## MgMoN2 in No. 194, substitutional palladium impurity at the magnesium site (Pd_Mg), 1-in-8 replacement
MACE-MPA-0+D3(BJ) (machine-learned potential) results
ΔE_sub: 4.5 eV

## Hf2ZrTiO8 in No. 111, substitutional vanadium impurity at the titanium site, 1-in-4 replacement
SCAN+rVV10 results
remark: doubtful: it includes the strain energy of another functional's geometry
ΔE_sub: 2.4 eV

## Sn2Ge9Si5 in No. 8, substitutional gallium impurity at the germanium site (Ga_Ge) (site 2 of 9), 1-in-27 replacement
SevenNet-l3i5 (machine-learned potential) results
ΔE_sub: 0.1 eV

## In4PAs2Sb in No. 121, substitutional titanium impurity at the indium site (Ti_In), 1-in-16 replacement
r2SCAN results
ΔE_sub: 0.2 eV

## wolframite-type ScTaO4 in P2/c, Se substituting for Ta, 1 in 4
PBEsol results
ΔE_sub: 9.0 eV

## A15 Mo3Sn, substitutional aluminum impurity at the molybdenum site (Al_Mo), 1-in-24 replacement
TM results
remark: doubtful: it includes the strain energy of another functional's geometry
ΔE_sub: 0.5 eV

## TiNb2Sb in No. 131, substitutional lead impurity at the antimony site (Pb_Sb), 1-in-8 replacement
r2SCAN+rVV10 results
ΔE_sub: 1.4 eV

## Ba5Ag in No. 123, substitutional magnesium impurity at the silver site (Mg_Ag), 1-in-4 replacement
r2SCAN+SOC results
remark: doubtful: it includes the strain energy of another functional's geometry
ΔE_sub: 0.5 eV

## Cu3Au-type NbIr3, substitutional cadmium impurity at the iridium site (Cd_Ir), 1-in-24 replacement
SevenNet-0 (machine-learned potential) results
ΔE_sub: 1.5 eV

## Nb4NiAs in P4/mcc, Zr substituting for Nb, 1 in 16
PBEsol results
ΔE_sub: -0.3 eV

## Zr2InN in No. 194, substitutional carbon impurity at the nitrogen site (C_N), 1-in-8 replacement
r2SCAN+SOC results
remark: doubtful: it includes the strain energy of another functional's geometry
ΔE_sub: 1.3 eV

## silver indium telluride in No. 33, substitutional zinc impurity at the indium site (Zn_In), 1-in-8 replacement
r2SCAN+rVV10 results
remark: doubtful: it includes the strain energy of another functional's geometry
ΔE_sub: 0.5 eV